{"formula": "Ca3Sc2O6", "sg": "I4/mmm", "xc": "DD-RSH-CAM", "calculated band gap [eV]": 6.00}